Simulation summary

With GGA-PBEsol, we obtain for a (001)-oriented CuMo$_5$Nb$_6$ surface (Immm, orthorhombic) (13.5 Å thick film) a DOS within ~0.2 eV of E$_F$ of 0.867 states/eV per atom.
Calculations on Au$_{\mathrm{Ir}}$ (site 1 of 2) in IrTa (Pmma, orthorhombic) (1 out of 12) with HSE yield an energy of substitution of 1.59 eV.
Calculations on Ni$_{\mathrm{Zn}}$ (next to 4 Al and 8 Zn) in AlZn$_3$ (P4/mmm, tetragonal) (1 out of 24) with GGA-PBEsol (remark: doubtful) yield an energy of substitution of -0.90 eV.
With r²SCAN, we obtain for V$_{\mathrm{Fr}}^{×}$ in Na$_2$FrP (Pmmn, orthorhombic) (32-atom supercell) an average outward movement of the atoms coordinating the defect site of -0.065 angstrom and a largest host-atom relaxation distance of 0.192 angstrom.
Calculations on Cl substituting for F in LiBiF4 (I41/a) (1 in 16) with HSE yield a cell parameter a of 5.372 angstrom, a c-axis lattice parameter of 11.39 angstrom, an average distance from the dopant site to its nearest neighbor of 2.447 angstrom and a relative change in volume per atom of 4.461 %.
With r²SCAN, we obtain for a (110)-oriented AuLaBa$_2$ surface (P4mm, tetragonal) (5.5 Å thick film) a DOS within ~0.2 eV of E$_F$ of 1.386 states/eV per atom.
Calculations on a (101)-oriented PdCoTi$_4$ surface (P4/mmm, tetragonal) (11.4 Å thick film) with r²SCAN yield an E$_{surf}$ of 2.29 J/m².
With optB88-vdW, we obtain for a neutral Pd vacancy (next to 4 Ga, 2 Mg and 6 Pd) in MgPd5Ga2 (I4/mmm) (32-atom cell, from the pure elements) (remark: doubtful: it includes the strain energy of another functional's geometry) an energy of formation of 1.30 eV.
Calculations on the (10-10) surface of Sr2Au3Ga6 (P-62m) (6.8 Å film) with r2SCAN+rVV10 yield a vacuum work function of 3.41 eV.
With HISS, we obtain for a film, in (100) orientation, of PtCo$_2$Rh (approx. thickness 7 Å, Al instead of the outermost Co) a DOS within ~0.2 eV of E$_F$ of 0.357 states/eV per atom, a spin polarization near E$_F$ of -8.13 % and a highest spin magnetic moment among all atomic sites of 2.105 Bohr magnetons.
Calculations on BaScAgS2Se (Cmcm) with r2SCAN+rVV10 yield a harmonic mean of the directional hole effective masses of 0.569 m_0.
With HSE12s, we obtain for trirutile V$_2$WO$_6$ (remark: doubtful) a theoretical energy gap of 2.23 eV.
Calculations on S$_{\mathrm{Sb}}$ (site 2 of 2) in ordered LaP$_{0.25}$As$_{0.25}$Sb$_{0.5}$ (P2/m, monoclinic) (1 out of 8) with r2SCAN+D3(BJ)+SOC yield a DOS within ~0.4 eV of E$_F$ of 0.150 states/eV per atom.
With evGW0@r2SCAN, we obtain for ZrTiFe2Ir2Al2 (P-4m2) a theoretical widest gap in the density of states around E$_F$ of 0.900 eV and a theoretical E$_{LUMO}$ − E$_{HOMO}$ of 0.900 eV.
With optPBE-vdW, we obtain for a (100)-oriented Zn$_4$RuLa$_2$ surface (P4/nmm, tetragonal) (3.5 Å thick film) a vacuum work function of 3.94 eV.
Calculations on AlMg$_3$Pd$_4$ (Im-3m, cubic) with r²SCAN yield a K$_0$ of 122 GPa.
With rev-vdW-DF2, we obtain for CuGeAsTe (R3m, rhombohedral) a DOS within ~0.4 eV of E$_F$ of 0.304 states/eV per atom.
With r²SCAN, we obtain for a (100)-oriented WTa$_5$C$_6$ surface (C2/m, monoclinic) (14.1 Å thick film) a vacuum work function of 4.08 eV.
With r²SCAN, we obtain for In$_3$PtIr$_2$Mg$_3$ (P-62m, hexagonal) a cell parameter a of 7.600 angstrom, a c-axis lattice parameter of 3.182 angstrom, a crystallographic density D$_x$ of 10.40 g/cm3, a mean NN distance of 2.742 angstrom and a shortest interatomic distance of 2.648 angstrom.
Calculations on As$_{\mathrm{S}}$ (site 4 of 6) in ordered SnS$_{1.5}$Se$_{0.5}$ (P3m1, trigonal) (1 out of 18) with r2SCAN+D3(BJ) yield a cell parameter a of 3.726 angstrom, a c-axis lattice parameter of 23.78 angstrom, a ⟨d⟩ from the doped site to its 3 NNs of 2.660 angstrom and a relative change in volume per atom of 0.096 %.
With r²SCAN, we obtain for a (100)-oriented AlVO$_3$ surface (P2$_1$/m, monoclinic) (9.8 Å thick film) (remark: not the ground state) a magnetic moment per atom of 0.40 Bohr magnetons per atom.
Calculations on a (11-20)-oriented NiFe$_2$Mn surface (P-6m2, hexagonal) (3.7 Å thick film) with HSE yield a magnetic moment per atom of 2.72 Bohr magnetons per atom.
With r²SCAN, we obtain for Cu substituting for Ga in Mg2Zn3Ga4 (Fmmm) (1 in 16) a DOS within ~0.4 eV of E$_F$ of 0.307 states/eV per atom.
With r²SCAN, we obtain for a film, in (100) orientation, of In$_2$Pd$_7$Ba$_3$ (approximately 14 Å thick, indexed in the unit cell of the ordered structure) a theoretical energy gap of 0.00 eV.
Calculations on a (110)-oriented SnPb$_3$Se$_3$Te surface (P4mm, tetragonal) (15.7 Å thick film) with HISS yield a theoretical energy gap of 0.54 eV.
Calculations on In$_{\mathrm{Pb}}$ in Sn$_2$CdPbSe$_4$ (P-1, triclinic) (1 out of 4) with HSE yield a theoretical widest gap in the density of states around E$_F$ of 0.234 eV and a theoretical E$_{LUMO}$ − E$_{HOMO}$ of 0.000 eV.
Calculations on a nanosheet of CdAt$_2$ (P-3m1, trigonal) (2 ML) with r2SCAN+D3(BJ) yield an ionization energy of 6.00 eV.
Calculations on Re$_{\mathrm{Nb}}$ in beta-W-type InNb$_3$ (1 out of 24) with HSE (remark: doubtful: it includes the strain energy of another functional's geometry) yield an energy of substitution of 0.01 eV.
With EAM (force field), we obtain for a (100)-oriented Ag$_2$Pd$_5$Zr surface (I4/mmm, tetragonal) (10.1 Å thick film) an E$_{surf}$ of 1.48 J/m².
With HSE12s, we obtain for the (110) surface of MnFe3Ni2 (P4mm) (4.0 Å film) a vacuum work function of 4.26 eV.
With r²SCAN, we obtain for Sc4OsCl4 (C2/c) a heat of formation of -1.71 eV/atom.
Calculations on a neutral Co vacancy (site 2 of 2) in Co4PtNi3 (Pmma) (32-atom cell) with N12 yield a DOS within ~0.4 eV of E$_F$ of 1.236 states/eV per atom, a spin polarization near E$_F$ of -69.90 %, a total spin moment per cell of 33.82 Bohr magnetons and a highest spin magnetic moment among all atomic sites of 1.723 Bohr magnetons.